{"formula": "bilayer of GaSe-type GaInS2 (S-Ga-In-S from the bottom) on GaSe sliding from AbbA BaaB to AbbA CbbC stacking", "case": "site order bottom to top, uppercase = anion, coherently strained layers", "xc": "r2SCAN+rVV10", "remark": "not checked against measurements; the shear stress is rough", "peak interlayer shear stress (out of AbbA BaaB stacking) [MPa]": 296}